First-principles data

a shorted capacitor of polar (Pca21) Hf0.5Zr0.5O2 (111) between Ir(111) electrodes, 6 cation planes thick, ordered alloy, fcc Ir strained to fit the film, abrupt single-domain model, polarization counted from cubic fluorite, polarized from bottom to top, with one O vacancy just under cation plane 3 from the bottom (by its place in the cubic fluorite), on a site that is fourfold in the bulk, one per 45 Å², neutral cell
functional: PBEsol on r2SCAN+rVV10 geometries
remark: not checked against measurements; includes a local reversal of the film's polarization; includes a change in the film far from the defect
uncorrected E_vac relative to O2 at 0 K: 5.55 eV

one adsorbed F atom on an Mo(211) substrate
functional: r2SCAN+rVV10
remark: the slab's magnetism may be an artefact
adatom–Mo bond length (shortest) at the lowest-barrier diffusion transition state: 1.89 angstrom
vertical distance above the clean surface's outermost atom at the saddle of the minimum-barrier hop: 2.07 angstrom
Bader charge in the transition state (TS) of the easiest hop: -0.67 e
adatom spin moment magnitude (Hirshfeld) at the lowest-barrier hopping saddle point: 0.00 Bohr magnetons

monoclinic Ga2O3, Be–Li defect pair (Be(Ga)–Li(Ga)), charge -2, spin 1/2, on the Ga site with 4 O at a mean 1.84 Å and the Ga site with 6 O at a mean 2.00 Å, about C1 symmetry, nucleus: Li with 6 O at 1.97 to 2.29 Å, part of the defect, 2.26 Å from the atom with the most spin
functional: DD-PBE0 on HSE06 geometries
a_iso(⁷Li): -1.21 MHz
anisotropic ⁷Li hyperfine constant b (A∥ = a + 2b): 1.98 MHz
⁷Li quadrupolar coupling constant CQ: -0.10 MHz
spin density integrated over the atom's Voronoi cell: -0.003 electrons

Al(CH3)2 on Me-amd-precovered Al/Ni-terminated NiAl(110) (3.0 Me-amd/nm²), 1.64 nm² cell, Me-amd: N,N'-dimethylacetamidinate
functional: rev-vdW-DF2
remark: this method missed its lab check on clean surfaces; the clean surface's cell may differ in width
change in adsorption energy relative to the clean surface (positive = weaker binding): 0.43 eV

monoclinic ZrO2 [P21/c], La–Ta defect pair (La(Zr)–Ta(Zr)), charge -1, spin 1/2, about C1 symmetry, nucleus: O with 1 Ta at 2.04 Å and 2 Zr at 2.10 to 2.15 Å, 2.04 Å from the atom with the most spin
functional: r2SCAN on HSE06 geometries
¹⁷O quadrupole coupling constant: -1.60 MHz
spin density integrated over the atom's Voronoi cell: 0.029 electrons

HfSiO4 [I41/amd], N on O's site next to Si on Hf's site, charge -2, spin 1/2, about C1 symmetry, nucleus: O with 1 Si at 1.60 Å and 1 Hf at 2.01 Å, 2.55 Å from the atom with the most spin
functional: HSE
principal component of A(¹⁷O) with the smallest absolute value: -11.7 MHz
¹⁷O HFC principal value Aii (second largest in magnitude): -11.8 MHz
¹⁷O principal hyperfine coupling constant (largest in magnitude): -21.9 MHz
core correction A1c to the ¹⁷O Fermi-contact hyperfine coupling: 2.27 MHz

adlayer of N(CH3)2 on aluminum-terminated ZrAl3(110) with the D0₂₃ structure, surface cell area 1.47 nm²
functional: rev-vdW-DF2
remark: not checked against measurements
ΔEf per adsorbate at θ = 0.7 nm⁻² (ref. CH4(g), NH3(g), H2(g)): 0.26 eV
ΔEf per adsorbate at θ = 1.4 nm⁻² (ref. CH4(g), NH3(g), H2(g)): 0.27 eV
ΔEf per adsorbate at θ = 2.0 nm⁻² (ref. CH4(g), NH3(g), H2(g)): 0.27 eV
ΔEf per adsorbate at θ = 2.7 nm⁻² (ref. CH4(g), NH3(g), H2(g)): 0.51 eV
ΔEf per adsorbate at θ = 3.4 nm⁻² (ref. CH4(g), NH3(g), H2(g)): 0.65 eV
ΔEf per adsorbate at θ = 4.1 nm⁻² (ref. CH4(g), NH3(g), H2(g)): 0.75 eV

α-GeSe [Pnma], Pb on Ge's site, with the pure elements as reservoirs
functional: HSE
remark: not checked against measurements
E_form (EF at midgap): -0.58 eV
thermodynamically stable charge state at EF = E_VBM + Eg/2: 0.00 e
defect formation energy ΔHD,q (q = 0, EF = EV): -0.58 eV

Cl/Ru(10-15) (stepped surface), 1.0 Cl atoms per nm², energetically preferred site
functional: rev-vdW-DF2
Δz of Cl from the topmost clean-surface atoms (positive outward): 1.84 angstrom
shortest Cl–Ru distance: 2.39 angstrom
partial charge on Cl from Bader analysis: -0.45 e

reaction Mo((CH3)3CN)2(N(CH3)2)2* → Mo((CH3)3CN)(N(CH3)2)2* + (CH3)3CN* on Si-terminated tetragonal MoSi2(112) precovered with 4.8 H per nm², surface cell area 1.65 nm²
functional: r2SCAN+rVV10//rev-vdW-DF2
remark: the same calculation in rev-vdW-DF2 missed its lab check on clean surfaces' barriers; the clean surface was searched harder than the layer; the clean surface's value is doubtful
difference in gas-referenced transition-state energy between the covered and clean surfaces (covered − clean): 0.07 eV

RuSi [Pm-3m], Ni dissolved, element-rich limits at μi = μi(pure element) or where a vacancy formation energy reaches zero, other compounds neglected
functional: RPBE on r2SCAN geometries
remark: not checked against measurements
activation energy for interstitial diffusion at equilibrium under Ru-rich conditions, referenced to the most stable site: 5.19 eV
activation energy for interstitial diffusion at equilibrium under Si-rich conditions, referenced to the most stable site: 5.44 eV

uncovered Au(111) surface, reaction Ti(NMe2)4 → Ti(NMe2)3* + NMe2* (dissociative adsorption), 1.16 nm² surface cell
functional: r2SCAN+rVV10
remark: not checked against measurements
adsorption energy before reaction, E(adsorbed) − E(separated): -1.53 eV
ΔE_rxn from the separated reactants to the product: -0.90 eV
ΔE_rxn from the separated reactants to the product, at the most favourable site found: -1.08 eV

monoclinic HfO2 [P21/c], Al–Al defect pair (Al(Hf)–Al(Hf)), spin magnetic moments of 1 and 0 μB in charge states -1 and -2, respectively, metastable in charge state -1
functional: HSE
remark: one charge is never the lowest (negative U); from an extrapolated curve; such values missed their lab check
Franck–Condon relaxation energy in charge state -1 after a vertical transition from charge state -2: 1.14 eV
dimensionless Huang–Rhys coupling constant S for the defect relaxing in charge state -1 from its charge -2 geometry: 30

O vacancy plus H close to the interface between amorphous Al2O3 and β-phase Ga2O3(-201), 1.4 Å deep in a-Al2O3, measured from interface 1
functional: HSE
remark: one site in one model; shallow levels aren't counted; the passivant doesn't stay bonded at the defect; its depth differs with its charge
lowest-formation-energy charge state, EF at VBM of β-Ga2O3: 3 e
lowest-formation-energy charge state, EF at CBM of β-Ga2O3: 1 e

rock salt AlN with C on 2.08% of the anion sites and O on 2.08% of the anion sites, stress-free, Al48CN46O cell
functional: GGA-PBEsol
remark: not checked against measurements
a-axis length: 4.051 angstrom

a-In-Ga-O (cation ratio In:Ga = 3:1), In atom (with a share of the trapped electrons; neighbours O at 2.12, 2.26, 2.41, 2.46 and 2.53 Å; nearest metal Ga at 3.24 Å; 1.85 Å from the defect) at an O vacancy (charge 0; the missing O was bonded to 2 In and 1 Ga; nearest metals In at 1.9 Å, In at 2.1 Å, Ga at 2.1 Å, In at 3.4 Å and In at 3.5 Å)
functional: LAK on r2SCAN geometries
remark: such values missed their lab check, which had only other elements; a learned potential made the glass; it may ionize in a larger cell
quadrupole coupling constant C_Q of ¹¹⁵In: -115 MHz
electric-field-gradient (EFG) asymmetry η: 0.72

low-density amorphous InGaZnO4 (5.24 g/cm³), O atom (bonded to 1 In and 2 Ga; 2.92 Å from the defect) at an O vacancy with one H 2.1 Å away (charge -1; as H on metal; the missing O was bonded to 2 Ga and 1 Zn; the metals nearest to the vacant site are Ga at 1.4 Å, Ga at 1.4 Å, Zn at 1.9 Å, Ga at 3.8 Å and In at 3.8 Å)
functional: HSE06 on r2SCAN geometries
remark: such values missed their lab check; a learned potential made the glass; metals trap two of the electrons, and in HSE06 such forms are almost never as stable as charge +1
¹⁷O C_Q: 6.13 MHz

amorphous-phase In2O3, O atom (bonded to 3 In at 2.06 to 2.16 Å), non-defective cell, melt-quench realization 5
functional: LAK on r2SCAN geometries
remark: such values missed their lab check; a learned potential made the glass
¹⁷O C_Q: 4.39 MHz

Co substituting for Si at the (011) twin boundary in MnP-type NiSi, 3.01 solute atoms per nm²
functional: r2SCAN + Landauer transport
remark: this method missed its lab check on pure metals' clean boundaries; the solute hardly binds there; the solute's site lies off the boundary plane; what a magnetic solute adds depends strongly on the functional; may not be converged
segregation-induced change in GB specific resistance: 0.97 fΩ m²
RA: 2.81 fΩ m²
electron reflection coefficient R (mean): 61.3 %
area-normalized Landauer conductance: 0.2179 ×10¹⁵ S/m²

[Cu(C6H5N3)2(H2O)2]⁺ dissolved in water, tetrahedral, singlet, ligand bound by 2 ring N, protonated at ring N ×2; ligand, in any protonation state: benzotriazole
functional: ωB97M-V/SMD//B3LYP-D4 with 12 explicit outer waters
Σq_IAO(outer H2O): 0.17 e

IrAl (CsCl prototype), Σ5 (310)[001] symmetric tilt GB, Mo on Al site, area per solute atom of 0.85 nm²
functional: r²SCAN
remark: not checked against measurements
segregation energy at the most stable site, relative to a substitutional site in bulk IrAl (negative = favorable segregation): -1.83 eV

cubic Sc2O3 [Ia-3], vacancy of O next to a vacancy of Sc, charge -3, on the Sc site with 6 O at 2.12 Å, atom: Sc with 5 O at 2.06 to 2.22 Å, 2.1 Å from the defect
functional: HSE06 ΔSCF on r2SCAN geometries
remark: such values missed their lab check, which had only other elements
Sc 2p core-level shift relative to the same site in the perfect crystal: -2.79 eV
Sc 2p core-level binding energy shift relative to the average over Sc sites in the perfect crystal: -2.82 eV

P substituting for Mo at the coincidence interface of tetragonal MoSi2(110) with O-terminated α-quartz SiO2(0001), one solute atom per 1.59 nm², matched at 9:7 surface cells, rotated by 19°, SiO2 strained by 4.4% and 4%
functional: r²SCAN
remark: not checked against measurements; an idealized interface, with no sites tried inside the SiO2; the partner has distorted; the conductor would break within itself first; the fracture surfaces are metastable; the bare oxygen-rich face may have a lower form
E_seg,FS (substitutional site in bulk MoSi2, solute on the MoSi2 fracture surface, negative if favourable): -7.57 eV

amorphous In-Ga oxide (In:Ga = 1:5), O atom (neighbours Ga at 1.84 Å (which has 4 O), Ga at 1.90 Å (5 O), Ga at 1.98 Å (6 O)), defect-free, quenched sample 1, 1 eV broadening, energy scale calibrated to ZnO's measured peak
functional: r2SCAN with a full core hole
remark: not checked against measurements; a learned potential made the glass
maximum cross-section σ_max of the 1st of 3 O K-edge absorption peaks: 0.96 Mb
O K-edge XAS peak cross-section (peak 2 of 3): 0.79 Mb
O K-edge absorption cross section at the 3rd of 3 peaks: 0.81 Mb

single interstitial Pt atom in a-Ru80P20, starting positions at the largest voids, after relaxation, mean over sites
functional: RPBE on r2SCAN geometries
remark: not checked against measurements; a learned potential made the glass
solution energy with bulk platinum as the reference state: 0.82 eV
dissolution energy at the saddle point of the lowest-barrier hop, relative to bulk Pt: 2.02 eV

amorphous In-Ga-Zn oxide (In:Ga:Zn = 2:3:1), O atom (bonded to 1 Ga and 3 Zn; 3.35 Å from the defect) at an O vacancy (charge 0; the missing O was bonded to 2 Ga and 1 Zn; nearest metals Ga at 1.6 Å, Ga at 1.7 Å, Zn at 2.7 Å, Ga at 3.4 Å and Zn at 3.5 Å)
functional: r²SCAN
remark: not checked against measurements; a learned potential made the glass; with the core hole its sign may differ
initial-state oxygen 1s core-electron binding energy minus its mean value in the film without defects: 0.74 eV
initial-state O 1s core-level binding energy shift relative to the same atom in the defect-free structure: 0.14 eV

second transition state in the aqueous oxidation of the Si-Si bond of Si(OH)3-Si(OH)3 (a cluster model of silicon) by H2O2, 3 further explicit waters, etchant at 1 mol/L, multistep oxidation; at this point: Si-O forms, Si-Si breaks, O-O breaks and 2 H transfers
functional: ωB97M-V/SMD//B3LYP-D4
Si-Si Wiberg bond order (bond to the leaving group): 0.60
IAO partial charge of the central Si: 1.55 e
IAO atomic charge on the departing Si atom: 1.45 e

the intermediate in the aqueous cleavage of the Ge-O bond of Ge(OH)3-OSiH3 (a cluster model of SiGe's oxide) by OH⁻, 2 further explicit waters, etchant at 1 mol/L, associative path; at this point: adduct
functional: ωB97M-V/SMD//B3LYP-D4
bond order (Wiberg) of the Ge–O linkage to the departing fragment: 0.55
IAO partial charge of the central Ge: 1.71 e
IAO atomic charge on the departing O atom: -1.02 e

(Ca, Si)-codoped w-GaN with Ca on 16.7% and Si on 16.7% of cation sites, (0001) film, in-plane biaxial strain 0%, a single quasi-random Ga32Ca8Si8N48 configuration
functional: r2SCAN+rVV10
mean Bader net atomic charge on gallium: 1.64 e
mean Bader net atomic charge on calcium: 1.45 e
mean Bader net atomic charge on silicon: 3.12 e
mean Bader net atomic charge on nitrogen: -1.86 e

amorphous 2:1:1 indium-gallium-zinc oxide, H atom (neighbours In at 1.77 Å (which has 5 O); nearest O at 2.78 and 2.90 Å) at interstitial H (charge -1; as H on metal; nearest metals In at 1.8 Å, In at 2.7 Å, Zn at 2.8 Å, Zn at 2.9 Å and Zn at 3.5 Å)
functional: r²SCAN
remark: such values missed their lab check, which had only other elements; a learned potential made the glass; usually not the lowest form at this charge
electric quadrupole coupling constant C_Q of the ²H nucleus: 0.057 MHz
electric-field-gradient (EFG) asymmetry η: 0.01

zinc-blende GaAs [F-43m], Se on As's site next to interstitial H, charge +1, spin 1/2, about C3v symmetry
functional: DD-PBE0 on HSE06 geometries
remark: this charge is never the stable one
total spin-up minus spin-down population of the As atoms: 0.21 electrons
total spin-up minus spin-down population of the Ga atoms: 0.23 electrons
total spin-up minus spin-down population of the H atoms: 0.21 electrons
total spin-up minus spin-down population of the Se atoms: 0.35 electrons

diamond cubic Si [Fd-3m], interstitial Ca, charge 0, spin 1, about C3v symmetry, nucleus: Ca with 10 Si at 2.56 to 2.82 Å, part of the defect and with the most spin
functional: PBEsol on HSE06 geometries
remark: probably depends on the cell's size; the isotropic part lacks core polarization
isotropic hyperfine coupling constant a_iso of ⁴³Ca: -0.20 MHz
anisotropic ⁴³Ca hyperfine constant b (A∥ = a + 2b): 0.15 MHz